Simulation summary

Task: estimate the LAK on r²SCAN geometries result for an O atom (bonded to 1 Ga and 2 Zn; 3.99 Å from the defect) at interstitial H (charge +1; as a hydroxyl; nearest metals Ga at 2.4 Å, Zn at 2.7 Å, Zn at 2.9 Å, Zn at 2.9 Å and Ga at 3.1 Å) in amorphous InGaZnO4 of low density (5.24 g/cm³) (remark: such values missed their lab check; a learned potential made the glass; the sign means little, as η is near 1).
Answer: quadrupole coupling C_Q of ¹⁷O 3.87 MHz